Calculated properties

At the HSE06 + SOC level, free holes in Lu2Sn2O7 in Fd-3m shows an absolute Seebeck coefficient S(T = 600 K) at doping level N = 1e+18 cm⁻³ of 767 μV/K, an absolute Seebeck coefficient S(T = 600 K) at doping level N = 1e+19 cm⁻³ of 569 μV/K, an absolute Seebeck coefficient S(T = 600 K) at doping level N = 1e+20 cm⁻³ of 371 μV/K and an absolute Seebeck coefficient S(T = 600 K) at doping level N = 1e+21 cm⁻³ of 181 μV/K.
According to r²SCAN + SOC, free holes in hexagonal Ge2Sb2Te5 in P-3m1 (remark: The undoped crystal's own electrons and holes change the coefficient by 10 μV/K or more up to 10¹⁹ per cm³ at 300 K, up to 10²⁰ at 600 K and up to 10²⁰ at 900 K, and the second set's often at heavier doping and lower temperature too. Those values, of which some even have their sign reversed, hang on the gap, and on giving electrons and holes the same relaxation time. r2SCAN usually makes a gap too narrow) has an absolute Seebeck coefficient S(T = 600 K) at doping level N = 1e+18 cm⁻³ of 16 μV/K and an absolute Seebeck coefficient S(T = 600 K) at doping level N = 1e+21 cm⁻³ of 26 μV/K.
At the HSE06 + SOC level, free holes in KNOF2 in Pnma (remark: The holes are so heavy that they may hop rather than move in bands, which the calculation assumes) shows an absolute Seebeck coefficient S(T = 600 K) at doping level N = 1e+18 cm⁻³ of 898 μV/K, an absolute Seebeck coefficient S(T = 600 K) at doping level N = 1e+19 cm⁻³ of 699 μV/K, an absolute Seebeck coefficient S(T = 600 K) at doping level N = 1e+20 cm⁻³ of 500 μV/K and an absolute Seebeck coefficient S(T = 600 K) at doping level N = 1e+21 cm⁻³ of 300 μV/K.
According to HSE06 + SOC, holes in La2Pd2O5 in P42/m (remark: The holes are so heavy that they may hop rather than move in bands, which the calculation assumes) has an absolute Seebeck coefficient S(T = 600 K) at doping level N = 1e+18 cm⁻³ of 781 μV/K, an absolute Seebeck coefficient S(T = 600 K) at doping level N = 1e+19 cm⁻³ of 583 μV/K, an absolute Seebeck coefficient S(T = 600 K) at doping level N = 1e+20 cm⁻³ of 384 μV/K and an absolute Seebeck coefficient S(T = 600 K) at doping level N = 1e+21 cm⁻³ of 188 μV/K.
According to HSE06 + SOC, free carriers (electrons) in Ge3As2Te6 in R3m has an absolute Seebeck coefficient S(T = 600 K) at doping level N = 1e+20 cm⁻³ of 6 μV/K and an absolute Seebeck coefficient S(T = 600 K) at doping level N = 1e+21 cm⁻³ of -51 μV/K.
At the HSE06 + SOC level, holes in Ag3AsSe4 in I-42m shows an absolute Seebeck coefficient S(T = 600 K) at doping level N = 1e+18 cm⁻³ of 608 μV/K, an absolute Seebeck coefficient S(T = 600 K) at doping level N = 1e+19 cm⁻³ of 454 μV/K, an absolute Seebeck coefficient S(T = 600 K) at doping level N = 1e+20 cm⁻³ of 267 μV/K and an absolute Seebeck coefficient S(T = 600 K) at doping level N = 1e+21 cm⁻³ of 129 μV/K.
According to r²SCAN + SOC, free holes in Sr2CaTe3 in P-3m1 has an absolute Seebeck coefficient S(T = 600 K) at doping level N = 1e+21 cm⁻³ of 48 μV/K.
According to HSE06 + SOC, electrons in Sr4BiAsO in I4mm has an absolute Seebeck coefficient S(T = 600 K) at doping level N = 1e+18 cm⁻³ of -448 μV/K, an absolute Seebeck coefficient S(T = 600 K) at doping level N = 1e+19 cm⁻³ of -257 μV/K and an absolute Seebeck coefficient S(T = 600 K) at doping level N = 1e+20 cm⁻³ of -112 μV/K.
According to r²SCAN + SOC, free carriers (electrons) in cubic Zn2Ti3O8 has an absolute Seebeck coefficient S(T = 600 K) at doping level N = 1e+21 cm⁻³ of -61 μV/K.
According to HSE06 + SOC, free holes in Ba5Ta2O9(O2) in C2/c has an absolute Seebeck coefficient S(T = 600 K) at doping level N = 1e+18 cm⁻³ of 708 μV/K, an absolute Seebeck coefficient S(T = 600 K) at doping level N = 1e+19 cm⁻³ of 509 μV/K, an absolute Seebeck coefficient S(T = 600 K) at doping level N = 1e+20 cm⁻³ of 310 μV/K and an absolute Seebeck coefficient S(T = 600 K) at doping level N = 1e+21 cm⁻³ of 106 μV/K.
At the r²SCAN + SOC level, free holes in Mg2Rh5BeB2 in P4/mbm (remark: The undoped crystal's own electrons and holes change the coefficient by 10 μV/K or more up to 10²¹ per cm³ at 300 K, up to 10²¹ at 600 K and up to 10²¹ at 900 K, and the second set's often at heavier doping and lower temperature too. Those values hang on the overlap, and on giving electrons and holes the same relaxation time. r2SCAN can close a real gap) shows an absolute Seebeck coefficient S(T = 600 K) at doping level N = 1e+21 cm⁻³ of 4 μV/K.
At the HSE level, free carriers (electrons) in ErIr3B2 in P6/mmm shows an absolute Seebeck coefficient S(T = 600 K) at doping level N = 1e+18 cm⁻³ of -9 μV/K, an absolute Seebeck coefficient S(T = 600 K) at doping level N = 1e+19 cm⁻³ of -9 μV/K, an absolute Seebeck coefficient S(T = 600 K) at doping level N = 1e+20 cm⁻³ of -9 μV/K and an absolute Seebeck coefficient S(T = 600 K) at doping level N = 1e+21 cm⁻³ of -9 μV/K.
According to HSE06 + SOC, free holes in Rb2LaNb2O7Cl in P4/mmm has an absolute Seebeck coefficient S(T = 600 K) at doping level N = 1e+18 cm⁻³ of 771 μV/K, an absolute Seebeck coefficient S(T = 600 K) at doping level N = 1e+19 cm⁻³ of 572 μV/K, an absolute Seebeck coefficient S(T = 600 K) at doping level N = 1e+20 cm⁻³ of 374 μV/K and an absolute Seebeck coefficient S(T = 600 K) at doping level N = 1e+21 cm⁻³ of 173 μV/K.
According to HSE06 + SOC, holes in Ba(IO3)2 in C2/c has an absolute Seebeck coefficient S(T = 600 K) at doping level N = 1e+18 cm⁻³ of 738 μV/K, an absolute Seebeck coefficient S(T = 600 K) at doping level N = 1e+19 cm⁻³ of 540 μV/K, an absolute Seebeck coefficient S(T = 600 K) at doping level N = 1e+20 cm⁻³ of 343 μV/K and an absolute Seebeck coefficient S(T = 600 K) at doping level N = 1e+21 cm⁻³ of 155 μV/K.
At the HSE06 + SOC level, holes in beta-K2Te2 in P63/mmc shows an absolute Seebeck coefficient S(T = 600 K) at doping level N = 1e+21 cm⁻³ of 64 μV/K.
According to r²SCAN + SOC, free holes in Rb2Au3Tl in Pmma (remark: The undoped crystal's own electrons and holes change the coefficient by 10 μV/K or more up to 10²⁰ per cm³ at 300 K, up to 10²⁰ at 600 K and up to 10²¹ at 900 K, and the second set's often at heavier doping and lower temperature too. Those values, of which some even have their sign reversed, hang on the overlap, and on giving electrons and holes the same relaxation time. r2SCAN can close a real gap. HSE06 gives these bands no gap) has an absolute Seebeck coefficient S(T = 600 K) at doping level N = 1e+18 cm⁻³ of -5 μV/K.
At the HSE06 + SOC level, holes in Sc2GeO5 in C2/c shows an absolute Seebeck coefficient S(T = 600 K) at doping level N = 1e+21 cm⁻³ of 119 μV/K.
At the HSE06 + SOC level, free holes in LaAu3Sc4O12 in Im-3 shows an absolute Seebeck coefficient S(T = 600 K) at doping level N = 1e+18 cm⁻³ of 801 μV/K, an absolute Seebeck coefficient S(T = 600 K) at doping level N = 1e+19 cm⁻³ of 602 μV/K, an absolute Seebeck coefficient S(T = 600 K) at doping level N = 1e+20 cm⁻³ of 404 μV/K and an absolute Seebeck coefficient S(T = 600 K) at doping level N = 1e+21 cm⁻³ of 204 μV/K.
According to HSE06 + SOC, free carriers (electrons) in YWC2 in Pnma has an absolute Seebeck coefficient S(T = 600 K) at doping level N = 1e+18 cm⁻³ of 1 μV/K, an absolute Seebeck coefficient S(T = 600 K) at doping level N = 1e+19 cm⁻³ of 1 μV/K, an absolute Seebeck coefficient S(T = 600 K) at doping level N = 1e+20 cm⁻³ of 1 μV/K and an absolute Seebeck coefficient S(T = 600 K) at doping level N = 1e+21 cm⁻³ of 1 μV/K.
At the HSE06 + SOC level, free holes in Zn2Ni3O8 in C2/m shows an absolute Seebeck coefficient S(T = 600 K) at doping level N = 1e+18 cm⁻³ of 805 μV/K, an absolute Seebeck coefficient S(T = 600 K) at doping level N = 1e+19 cm⁻³ of 607 μV/K, an absolute Seebeck coefficient S(T = 600 K) at doping level N = 1e+20 cm⁻³ of 409 μV/K and an absolute Seebeck coefficient S(T = 600 K) at doping level N = 1e+21 cm⁻³ of 213 μV/K.
At the r²SCAN + SOC level, free carriers (electrons) in TaVO5 in P21/c shows an absolute Seebeck coefficient S(T = 600 K) at doping level N = 1e+21 cm⁻³ of -51 μV/K.
According to HSE06 + SOC, holes in Bi2ZnF8 in C2/m has an absolute Seebeck coefficient S(T = 600 K) at doping level N = 1e+18 cm⁻³ of 726 μV/K, an absolute Seebeck coefficient S(T = 600 K) at doping level N = 1e+19 cm⁻³ of 527 μV/K, an absolute Seebeck coefficient S(T = 600 K) at doping level N = 1e+20 cm⁻³ of 330 μV/K and an absolute Seebeck coefficient S(T = 600 K) at doping level N = 1e+21 cm⁻³ of 139 μV/K.
At the HSE06 + SOC level, electrons in trigonal BaSi2 in P-3m1 shows an absolute Seebeck coefficient S(T = 600 K) at doping level N = 1e+18 cm⁻³ of -4 μV/K, an absolute Seebeck coefficient S(T = 600 K) at doping level N = 1e+19 cm⁻³ of -4 μV/K, an absolute Seebeck coefficient S(T = 600 K) at doping level N = 1e+20 cm⁻³ of -4 μV/K and an absolute Seebeck coefficient S(T = 600 K) at doping level N = 1e+21 cm⁻³ of -10 μV/K.
At the HSE06 + SOC level, free holes in PbTi2O6 in C2/m shows an absolute Seebeck coefficient S(T = 600 K) at doping level N = 1e+18 cm⁻³ of 755 μV/K, an absolute Seebeck coefficient S(T = 600 K) at doping level N = 1e+19 cm⁻³ of 556 μV/K, an absolute Seebeck coefficient S(T = 600 K) at doping level N = 1e+20 cm⁻³ of 358 μV/K and an absolute Seebeck coefficient S(T = 600 K) at doping level N = 1e+21 cm⁻³ of 168 μV/K.